formula, system, theory, remark, ¹⁷O quadrupolar coupling constant C_Q [MHz]
amorphous InGaZnO4 quenched at 3 K/ps, "O atom (bonded to 2 In and 2 Zn at 2.03 to 2.14 Å), quenched structure 1, no defects", HSE06 on r2SCAN geometries, "such values missed their lab check; a learned potential made the glass; the sign means little, as η is near 1", 1.58